DFT results

Within DFT (r2SCAN), Ta<sub>0.76</sub>Ni<sub>0.12</sub>Si<sub>0.12</sub> glass (remark: a learned potential made the glass; this method failed its lab check) is found to have a thermal conductivity (electron + phonon) at 600 K of 9.52 W/m-K.

Ta<sub>0.74</sub>Si<sub>0.26</sub> glass was studied in DFT (r2SCAN) (remark: a learned potential made the glass; this method failed its lab check), where its thermal conductivity (electron + phonon) at 100 K equals 1.68 W/m-K, its thermal conductivity (electron + phonon) at 150 K equals 2.35 W/m-K, its thermal conductivity (electron + phonon) at 200 K equals 3.00 W/m-K, its thermal conductivity (electron + phonon) at 250 K equals 3.64 W/m-K, its thermal conductivity (electron + phonon) at 400 K equals 5.58 W/m-K and its thermal conductivity (electron + phonon) at 500 K equals 6.91 W/m-K.

Within DFT (r2SCAN), amorphous Ni-B (40 at.% B, balance Ni) (remark: a learned potential made the glass; this method failed its lab check) is found to have a thermal conductivity (electron + phonon) at 100 K of 2.04 W/m-K, a thermal conductivity (electron + phonon) at 150 K of 2.93 W/m-K, a thermal conductivity (electron + phonon) at 200 K of 3.73 W/m-K, a thermal conductivity (electron + phonon) at 250 K of 4.49 W/m-K, a thermal conductivity (electron + phonon) at 400 K of 6.69 W/m-K and a thermal conductivity (electron + phonon) at 500 K of 8.12 W/m-K.

Within DFT (r2SCAN), Zr<sub>0.54</sub>Ca<sub>0.46</sub> glass (remark: a learned potential made the glass; the alloy has partly unmixed; this method failed its lab check) is found to have a thermal conductivity (electron + phonon) at 600 K of 9.26 W/m-K.

Within DFT (r2SCAN), amorphous Ta<sub>0.67</sub>N<sub>0.33</sub> (remark: a learned potential made the glass; some cells are partly ordered; this method failed its lab check) is found to have a thermal conductivity (electron + phonon) at 600 K of 7.32 W/m-K.

amorphous Mo60Si40 was studied in DFT (r2SCAN) (remark: a learned potential made the glass; this method failed its lab check), where its thermal conductivity (electron + phonon) at 100 K equals 1.94 W/m-K, its thermal conductivity (electron + phonon) at 150 K equals 2.75 W/m-K, its thermal conductivity (electron + phonon) at 200 K equals 3.51 W/m-K, its thermal conductivity (electron + phonon) at 250 K equals 4.24 W/m-K, its thermal conductivity (electron + phonon) at 400 K equals 6.44 W/m-K and its thermal conductivity (electron + phonon) at 500 K equals 7.91 W/m-K.

Zr<sub>0.5</sub>Ti<sub>0.31</sub>Al<sub>0.19</sub> glass was studied in DFT (r2SCAN) (remark: a learned potential made the glass; this method failed its lab check), where its thermal conductivity (electron + phonon) at 100 K equals 1.90 W/m-K, its thermal conductivity (electron + phonon) at 150 K equals 2.68 W/m-K, its thermal conductivity (electron + phonon) at 200 K equals 3.42 W/m-K, its thermal conductivity (electron + phonon) at 250 K equals 4.15 W/m-K, its thermal conductivity (electron + phonon) at 400 K equals 6.34 W/m-K and its thermal conductivity (electron + phonon) at 500 K equals 7.82 W/m-K.

Within DFT (r2SCAN), W<sub>0.75</sub>Hf<sub>0.11</sub>Ni<sub>0.08</sub>Si<sub>0.06</sub> glass (remark: a learned potential made the glass; some cells are partly ordered; this method failed its lab check) is found to have a thermal conductivity (electron + phonon) at 600 K of 10.2 W/m-K.

Within DFT (r2SCAN), Ti<sub>0.58</sub>Ca<sub>0.24</sub>Si<sub>0.12</sub>W<sub>0.06</sub> glass (remark: a learned potential made the glass; the alloy has partly unmixed; this method failed its lab check) is found to have a thermal conductivity (electron + phonon) at 100 K of 1.39 W/m-K, a thermal conductivity (electron + phonon) at 150 K of 1.96 W/m-K, a thermal conductivity (electron + phonon) at 200 K of 2.50 W/m-K, a thermal conductivity (electron + phonon) at 250 K of 3.03 W/m-K, a thermal conductivity (electron + phonon) at 400 K of 4.61 W/m-K and a thermal conductivity (electron + phonon) at 500 K of 5.68 W/m-K.

Within DFT (r2SCAN), Zr<sub>0.51</sub>Y<sub>0.49</sub> glass (remark: a learned potential made the glass; some cells are partly ordered; this method failed its lab check) is found to have a thermal conductivity (electron + phonon) at 600 K of 7.89 W/m-K.

Mo<sub>0.72</sub>Al<sub>0.28</sub> glass was studied in DFT (r2SCAN) (remark: a learned potential made the glass; some cells are partly ordered; this method failed its lab check), where its thermal conductivity (electron + phonon) at 100 K equals 2.20 W/m-K, its thermal conductivity (electron + phonon) at 150 K equals 3.12 W/m-K, its thermal conductivity (electron + phonon) at 200 K equals 3.99 W/m-K, its thermal conductivity (electron + phonon) at 250 K equals 4.84 W/m-K, its thermal conductivity (electron + phonon) at 400 K equals 7.38 W/m-K and its thermal conductivity (electron + phonon) at 500 K equals 9.11 W/m-K.

Within DFT (r2SCAN), amorphous W<sub>0.62</sub>N<sub>0.38</sub> (remark: a learned potential made the glass; this method failed its lab check) is found to have a thermal conductivity (electron + phonon) at 600 K of 6.97 W/m-K.

Within DFT (r2SCAN), Hf<sub>0.58</sub>Cu<sub>0.42</sub> glass (remark: a learned potential made the glass; this method failed its lab check) is found to have a thermal conductivity (electron + phonon) at 600 K of 8.47 W/m-K.

Within DFT (r2SCAN), amorphous Cu50Nb12.5Ni12.5Ti12.5Zr12.5 (remark: a learned potential made the glass; this method failed its lab check) is found to have a thermal conductivity (electron + phonon) at 600 K of 9.72 W/m-K.

Within DFT (r2SCAN), amorphous N<sub>0.42</sub>W<sub>0.41</sub>Si<sub>0.17</sub> (remark: a learned potential made the glass; this method failed its lab check) is found to have a thermal conductivity (electron + phonon) at 100 K of 0.770 W/m-K, a thermal conductivity (electron + phonon) at 150 K of 1.05 W/m-K, a thermal conductivity (electron + phonon) at 200 K of 1.32 W/m-K, a thermal conductivity (electron + phonon) at 250 K of 1.59 W/m-K, a thermal conductivity (electron + phonon) at 400 K of 2.41 W/m-K and a thermal conductivity (electron + phonon) at 500 K of 2.99 W/m-K.

Ti<sub>0.53</sub>Zr<sub>0.47</sub> glass was studied in DFT (r2SCAN) (remark: a learned potential made the glass; some cells are partly ordered; this method failed its lab check), where its thermal conductivity (electron + phonon) at 600 K equals 9.87 W/m-K.

Within DFT (r2SCAN), Ni<sub>0.5</sub>W<sub>0.28</sub>B<sub>0.22</sub> glass (remark: a learned potential made the glass; this method failed its lab check) is found to have a thermal conductivity (electron + phonon) at 100 K of 2.01 W/m-K, a thermal conductivity (electron + phonon) at 150 K of 2.86 W/m-K, a thermal conductivity (electron + phonon) at 200 K of 3.66 W/m-K, a thermal conductivity (electron + phonon) at 250 K of 4.44 W/m-K, a thermal conductivity (electron + phonon) at 400 K of 6.76 W/m-K and a thermal conductivity (electron + phonon) at 500 K of 8.32 W/m-K.

Ni-B-Ta glass (30 at.% B and 20 at.% Ta, balance Ni) was studied in DFT (r2SCAN) (remark: a learned potential made the glass; this method failed its lab check), where its thermal conductivity (electron + phonon) at 600 K equals 8.40 W/m-K.

Within DFT (r2SCAN), amorphous Ta-Si (40 at.% Si, balance Ta) (remark: a learned potential made the glass; this method failed its lab check) is found to have a thermal conductivity (electron + phonon) at 100 K of 1.63 W/m-K, a thermal conductivity (electron + phonon) at 150 K of 2.30 W/m-K, a thermal conductivity (electron + phonon) at 200 K of 2.95 W/m-K, a thermal conductivity (electron + phonon) at 250 K of 3.59 W/m-K, a thermal conductivity (electron + phonon) at 400 K of 5.52 W/m-K and a thermal conductivity (electron + phonon) at 500 K of 6.83 W/m-K.

Ni<sub>0.57</sub>Ta<sub>0.43</sub> glass was studied in DFT (r2SCAN) (remark: a learned potential made the glass; this method failed its lab check), where its thermal conductivity (electron + phonon) at 100 K equals 1.93 W/m-K, its thermal conductivity (electron + phonon) at 150 K equals 2.73 W/m-K, its thermal conductivity (electron + phonon) at 200 K equals 3.50 W/m-K, its thermal conductivity (electron + phonon) at 250 K equals 4.26 W/m-K, its thermal conductivity (electron + phonon) at 400 K equals 6.54 W/m-K and its thermal conductivity (electron + phonon) at 500 K equals 8.08 W/m-K.

Within DFT (r2SCAN), W<sub>0.76</sub>La<sub>0.24</sub> glass (remark: a learned potential made the glass; the alloy has partly unmixed; this method failed its lab check) is found to have a thermal conductivity (electron + phonon) at 600 K of 10.3 W/m-K.

Within DFT (r2SCAN), W-Ir glass (40 at.% Ir, balance W) (remark: a learned potential made the glass; this method failed its lab check) is found to have a thermal conductivity (electron + phonon) at 600 K of 10.4 W/m-K.

Within DFT (r2SCAN), Mo<sub>0.52</sub>W<sub>0.33</sub>B<sub>0.15</sub> glass (remark: a learned potential made the glass; this method failed its lab check) is found to have a thermal conductivity (electron + phonon) at 100 K of 2.28 W/m-K, a thermal conductivity (electron + phonon) at 150 K of 3.28 W/m-K, a thermal conductivity (electron + phonon) at 200 K of 4.24 W/m-K, a thermal conductivity (electron + phonon) at 250 K of 5.19 W/m-K, a thermal conductivity (electron + phonon) at 400 K of 8.00 W/m-K and a thermal conductivity (electron + phonon) at 500 K of 9.91 W/m-K.

Within DFT (r2SCAN), amorphous Ta75P25 (remark: a learned potential made the glass; this method failed its lab check) is found to have a thermal conductivity (electron + phonon) at 100 K of 1.68 W/m-K, a thermal conductivity (electron + phonon) at 150 K of 2.38 W/m-K, a thermal conductivity (electron + phonon) at 200 K of 3.05 W/m-K, a thermal conductivity (electron + phonon) at 250 K of 3.73 W/m-K, a thermal conductivity (electron + phonon) at 400 K of 5.79 W/m-K and a thermal conductivity (electron + phonon) at 500 K of 7.18 W/m-K.

Within DFT (r2SCAN), W<sub>0.64</sub>Ta<sub>0.24</sub>Cu<sub>0.12</sub> glass (remark: a learned potential made the glass; this method failed its lab check) is found to have a thermal conductivity (electron + phonon) at 600 K of 10.7 W/m-K.

Within DFT (r2SCAN), amorphous W56N39Zr5 (remark: a learned potential made the glass; this method failed its lab check) is found to have a thermal conductivity (electron + phonon) at 600 K of 6.34 W/m-K.

Zr<sub>0.54</sub>Cu<sub>0.46</sub> glass was studied in DFT (r2SCAN) (remark: a learned potential made the glass; this method failed its lab check), where its thermal conductivity (electron + phonon) at 600 K equals 9.66 W/m-K.

Ni<sub>0.54</sub>Pt<sub>0.28</sub>Al<sub>0.18</sub> glass was studied in DFT (r2SCAN) (remark: a learned potential made the glass; some cells are partly ordered; this method failed its lab check), where its thermal conductivity (electron + phonon) at 600 K equals 16.7 W/m-K.

Ni<sub>0.5</sub>Al<sub>0.29</sub>B<sub>0.12</sub>Si<sub>0.09</sub> glass was studied in DFT (r2SCAN) (remark: a learned potential made the glass; some cells are partly ordered; this method failed its lab check), where its thermal conductivity (electron + phonon) at 100 K equals 1.91 W/m-K, its thermal conductivity (electron + phonon) at 150 K equals 2.75 W/m-K, its thermal conductivity (electron + phonon) at 200 K equals 3.52 W/m-K, its thermal conductivity (electron + phonon) at 250 K equals 4.26 W/m-K, its thermal conductivity (electron + phonon) at 400 K equals 6.43 W/m-K and its thermal conductivity (electron + phonon) at 500 K equals 7.87 W/m-K.

Within DFT (r2SCAN), amorphous Ca64Ti26La10 (remark: a learned potential made the glass; the alloy has partly unmixed; this method failed its lab check) is found to have a thermal conductivity (electron + phonon) at 100 K of 1.94 W/m-K, a thermal conductivity (electron + phonon) at 150 K of 2.79 W/m-K, a thermal conductivity (electron + phonon) at 200 K of 3.62 W/m-K, a thermal conductivity (electron + phonon) at 250 K of 4.45 W/m-K, a thermal conductivity (electron + phonon) at 400 K of 6.90 W/m-K and a thermal conductivity (electron + phonon) at 500 K of 8.52 W/m-K.

Within DFT (r2SCAN), Zr<sub>0.79</sub>Si<sub>0.21</sub> glass (remark: a learned potential made the glass; this method failed its lab check) is found to have a thermal conductivity (electron + phonon) at 600 K of 8.91 W/m-K.

Within DFT (r2SCAN), amorphous Zr<sub>0.65</sub>N<sub>0.35</sub> (remark: a learned potential made the glass; some cells are partly ordered; this method failed its lab check) is found to have a thermal conductivity (electron + phonon) at 600 K of 6.39 W/m-K.